We ran RPBE//r2SCAN+rVV10 on the reaction Ni* + F* + SiI4(g) → NiI* + SiFI3(g) at a top Ni atom (originally bonded to 5 F) on NiF2(110) (1.20 nm² cell) (remark: not checked against measurements) and found that its reaction energy for uptake of the ligand is -0.79 eV. We ran r2SCAN+rVV10 on the reaction YI* + F* + HI(g) → YI2* + HF(g) at a top Y atom (originally bonded to 8 F) on YF3(010) (1.66 nm² cell) (remark: not checked against measurements) and found that its reaction energy for uptake of the ligand is 0.19 eV. When the reaction Hf(dmae)2* + F* + Hdmae(g) → Hf(dmae)3* + HF(g) (dmae = 2-dimethylaminoethoxide) at a top Hf atom (originally bonded to 6 F) on HfF4(100) (1.52 nm² cell) is calculated with RPBE//r2SCAN+rVV10 (remark: not checked against measurements; a state may be metastable), the reaction energy for uptake of the ligand is 1.70 eV. When the reaction Hf* + F* + Hacac(g) → Hf(acac)* + HF(g) at a top Hf atom (originally bonded to 6 F) on amorphous HfOF2 (1.39 nm² cell) is calculated with ωB97M-V//r2SCAN+rVV10 (remark: not checked against measurements; one site of one small amorphous model), the reaction energy for uptake of the ligand is -0.74 eV. When the reaction In* + CH3SH(g) → In(SCH3)* + H* (on O) at a top In atom (originally bonded to 5 O) on clean In2O3(111), bixbyite (D5_3) structure (surface unit cell of 1.78 nm²) is calculated with ωB97M-V//r2SCAN+rVV10 (remark: not checked against measurements; a state may be metastable), the reaction energy for uptake of the ligand is -1.53 eV. We ran rev-vdW-DF2//r2SCAN+rVV10 on the reaction Hf(CNCH3)* + CNCH3(g) → Hf(CNCH3)2* at a top Hf atom (originally bonded to 4 O and 3 Cl) on chlorinated (-111) facet of m-HfO2 carrying 9.2 Cl per square nanometre (surface unit cell of 1.31 nm²) (remark: not checked against measurements; a state may be metastable; includes the strain of a crowded layer; may include a rearrangement of the surface) and found that its reaction energy for uptake of the ligand is -0.75 eV. We ran RPBE//r2SCAN+rVV10 on the reaction Ga(C2H5)2* + F* + Zn(C2H5)2(g) → Ga(C2H5)3* + ZnF(C2H5)(g) at a top Ga atom (originally bonded to 5 F) on GaF3 in the amorphous phase (surface unit cell of 1.39 nm²) (remark: not checked against measurements; a state may be metastable; one site of one small amorphous model) and found that its reaction energy for uptake of the ligand is 0.11 eV. When the reaction Y* + F* + Si(CH3)3(OCH3)(g) → Y(OCH3)* + SiF(CH3)3(g) at a top Y atom (originally bonded to 3 O and 3 F) on fluorine-terminated bixbyite-type Y2O3(111) with a F surface density of 3.1 nm⁻² (surface unit cell of 1.94 nm²) is calculated with HSE06-D3(BJ)//r2SCAN+rVV10 (remark: not checked against measurements), the reaction energy for uptake of the ligand is -0.04 eV. We ran ωB97M-V//r2SCAN+rVV10 on the reaction Zr* + F* + NH3(g) → Zr(NH2)* + HF(g) at a top Zr atom (originally bonded to 6 F; already out on the surface, 6.4 Å from its lattice site) on fluorinated m-ZrO2(-111) with 18.0 F/nm² (rebuilt surface geometry, in-plane cell area 1.33 nm²) (remark: not checked against measurements; includes a rearrangement of the surface; the surface has many rebuilt forms, and lower ones may exist; the surface is metastable, as it has a lower form) and found that its reaction energy for uptake of the ligand is 0.76 eV. When the reaction Sc* + THF(g) → Sc(THF)* at a top Sc atom (originally bonded to 5 F) on ScF3(100) (5-fold-coordinated site) (surface unit cell of 1.62 nm²) is calculated with ωB97M-V//r2SCAN+rVV10 (remark: not checked against measurements; includes a rearrangement of the surface), the reaction energy for uptake of the ligand is -1.87 eV. We ran ωB97M-V//r2SCAN+rVV10 on the reaction La(dmae)2* + F* + Hdmae(g) → La(dmae)3* + HF(g) (dmae = 2-dimethylaminoethoxide) at a top La atom (originally bonded to 9 F) on LaF3(0001) facet (surface unit cell of 1.33 nm²) (remark: not checked against measurements; a state may be metastable; crowded by its periodic images) and found that its reaction energy for uptake of the ligand is 0.21 eV. When the reaction Al(acnac)* + Hacnac(g) → Al(acnac)2* + H* (on O) (acnac = 4-iminopent-2-en-2-olate) at a top Al atom (originally bonded to 3 O) on bare a-Al2O3 (surface unit cell of 1.11 nm²) is calculated with ωB97M-V//r2SCAN+rVV10 (remark: not checked against measurements; a state may be metastable; crowded by its periodic images; one patch of a glass that a learned potential made), the reaction energy for uptake of the ligand is -2.01 eV. When the reaction Cu* + I* + CH4(g) → Cu(CH3)* + HI(g) at a top Cu atom (originally bonded to 3 I) on CuI(110) facet (surface unit cell of 1.52 nm²) is calculated with rev-vdW-DF2//r2SCAN+rVV10 (remark: not checked against measurements; includes a rearrangement of the surface), the reaction energy for uptake of the ligand is 2.61 eV. We ran r2SCAN+rVV10 on the reaction La(NMe2)* + Cl* + HNMe2(g) → La(NMe2)2* + HCl(g) at a top La atom (originally bonded to 8 Cl) on LaCl3(10-10) facet (surface unit cell of 1.96 nm²) (remark: not checked against measurements) and found that its reaction energy for uptake of the ligand is 1.54 eV. When the reaction Al(N2H4)* + N2H4(g) → Al(N2H4)2* at a top Al atom (originally bonded to 6 F) on α-AlF3(01-12) at its sixfold site (1.92 nm² cell) is calculated with ωB97M-V//r2SCAN+rVV10 (remark: not checked against measurements; a state may be metastable), the reaction energy for uptake of the ligand is 0.11 eV. When the reaction MgCl2* + CH3CN(g) → MgCl2(CH3CN)* at a top Mg atom (originally bonded to 5 O) on MgO (100) surface, no adsorbates (surface unit cell of 1.41 nm²) is calculated with ωB97M-V//r2SCAN+rVV10 (remark: not checked against measurements; a state may be metastable), the reaction energy for uptake of the ligand is -0.45 eV. We ran RPBE//r2SCAN+rVV10 on the reaction Ni(HCOO)* + HCOOH(g) → Ni(HCOO)2* + 0.5 H2(g) at the added Ni atom (originally bonded to 3 Ni) on Ni(111) surface with an adatom (surface unit cell of 1.30 nm²) (remark: not checked against measurements; a state may be metastable) and found that its reaction energy for uptake of the ligand is 0.01 eV. We ran RPBE//r2SCAN+rVV10 on the reaction Ga(NH2)* + F* + NH3(g) → Ga(NH2)2* + HF(g) at a top Ga atom (originally bonded to 3 F and 2 O) on F-terminated β-Ga2O3(010) (11.6 F/nm²) (surface unit cell of 1.37 nm²) (remark: not checked against measurements; the surface is metastable, as it has a lower form) and found that its reaction energy for uptake of the ligand is 0.02 eV. We ran rev-vdW-DF2//r2SCAN+rVV10 on the reaction Sn(NH2)2* + F* + NH3(g) → Sn(NH2)3* + HF(g) at a top Sn atom (originally bonded to 6 F) on SnF4(001) (1.65 nm² cell) (remark: not checked against measurements) and found that its reaction energy for uptake of the ligand is -0.01 eV. When the reaction Pb* + F* + SiCl4(g) → PbCl* + SiFCl3(g) at a top Pb atom (originally bonded to 7 F) on (111) crystal plane of beta-phase PbF2, as a surface (surface unit cell of 1.35 nm²) is calculated with RPBE//r2SCAN+rVV10 (remark: not checked against measurements; may include a rearrangement of the surface), the reaction energy for uptake of the ligand is 0.31 eV. We ran ωB97M-V//r2SCAN+rVV10 on the reaction Zn* + F* + Hdmae(g) → Zn(dmae)* + HF(g) (dmae = 2-dimethylaminoethoxide) at a top Zn atom (originally bonded to 5 F) on ZnF2(110) facet (surface unit cell of 1.65 nm²) (remark: not checked against measurements) and found that its reaction energy for uptake of the ligand is -1.23 eV. We ran HSE06-D3(BJ)//r2SCAN+rVV10 on the reaction CaCl2(py)* + pyridine(g) → CaCl2(py)2* (py = pyridine) at a top Ca atom (originally bonded to 5 O) on CaO (100) surface, no adsorbates (surface unit cell of 1.37 nm²) (remark: not checked against measurements; a state may be metastable; crowded by its periodic images) and found that its reaction energy for uptake of the ligand is -0.15 eV. When the reaction Sn(dmae)* + Hdmae(g) → Sn(dmae)2* + H* (on O) (dmae = 2-dimethylaminoethoxide) at a top Sn atom (originally bonded to 5 O) on clean (110) facet of rutile-structured SnO2 (surface unit cell of 1.29 nm²) is calculated with HSE06-D3(BJ)//r2SCAN+rVV10 (remark: not checked against measurements; a state may be metastable; crowded by its periodic images; sensitive to the slab's thickness), the reaction energy for uptake of the ligand is -0.44 eV. We ran HSE06-D3(BJ)//r2SCAN+rVV10 on the reaction Ga(OCH3)2* + F* + CH3OH(g) → Ga(OCH3)3* + HF(g) at a top Ga atom (originally bonded to 3 N and 3 F) on GaN(0001) with 3 F per 4 outermost Ga atoms (surface unit cell of 1.40 nm²) (remark: not checked against measurements; a state may be metastable; the polar slab has an unscreened field) and found that its reaction energy for uptake of the ligand is -0.10 eV. When the reaction In(dmae)2* + F* + Hdmae(g) → In(dmae)3* + HF(g) (dmae = 2-dimethylaminoethoxide) at a top In atom (originally bonded to 6 F) on InF3(01-12) facet (surface unit cell of 1.17 nm²) is calculated with ωB97M-V//r2SCAN+rVV10 (remark: not checked against measurements; crowded by its periodic images), the reaction energy for uptake of the ligand is 0.26 eV. We ran ωB97M-V//r2SCAN+rVV10 on the reaction Zr(OCH3)3* + F* + CH3OH(g) → Zr(OCH3)4* + HF(g) at a top Zr atom (originally bonded to 6 F) on ZrF4 in the amorphous phase (surface unit cell of 1.39 nm²) (remark: not checked against measurements; a state may be metastable; one site of one small amorphous model) and found that its reaction energy for uptake of the ligand is 0.66 eV. We ran rev-vdW-DF2//r2SCAN+rVV10 on the reaction La* + Hacnac(g) → La(acnac)* + H* (on O) (acnac = 4-iminopent-2-en-2-olate) at a top La atom (originally bonded to 6 O) on bare hexagonal La2O3(0001) (1.20 nm² cell) (remark: not checked against measurements) and found that its reaction energy for uptake of the ligand is -1.19 eV. We ran RPBE//r2SCAN+rVV10 on the reaction Ti(acnac)2* + Hacnac(g) → Ti(acnac)3* + H* (on O) (acnac = 4-iminopent-2-en-2-olate) at a top Ti atom (originally bonded to 5 O) on clean anatase TiO2 (101) slab (surface unit cell of 1.55 nm²) (remark: not checked against measurements; a state may be metastable; crowded by its periodic images) and found that its reaction energy for uptake of the ligand is 0.65 eV. When the reaction CrCl* + F* + HCl(g) → CrCl2* + HF(g) at a top Cr atom (originally bonded to 5 F) on CrF3(01-12) (5-fold-coordinated site) (surface unit cell of 1.27 nm²) is calculated with r2SCAN+rVV10 (remark: not checked against measurements; a state may be metastable), the reaction energy for uptake of the ligand is 0.17 eV. When the reaction Co* + Cl* + Hhfac(g) → Co(hfac)* + HCl(g) at the added Co atom (originally bonded to 4 Cl) on (10-14) surface of CoCl2 with one extra CoCl2 unit (surface unit cell of 1.49 nm²) is calculated with HSE06-D3(BJ)//r2SCAN+rVV10 (remark: not checked against measurements), the reaction energy for uptake of the ligand is -0.46 eV. We ran RPBE//r2SCAN+rVV10 on the reaction Fe* + CH3CN(g) → Fe(CH3CN)* at a top Fe atom (originally bonded to 5 Cl) on FeCl2(10-14) facet (surface unit cell of 1.50 nm²) (remark: not checked against measurements; its electronic state is in doubt) and found that its reaction energy for uptake of the ligand is -0.30 eV. We ran HSE06-D3(BJ)//r2SCAN+rVV10 on the reaction Cu* + pyridine(g) → Cu(py)* (py = pyridine) at a top Cu atom (originally bonded to 3 Cl) on CuCl(110) facet (surface unit cell of 1.60 nm²) (remark: not checked against measurements; the whole slab distorted, so it may not be the real surface) and found that its reaction energy for uptake of the ligand is -1.24 eV.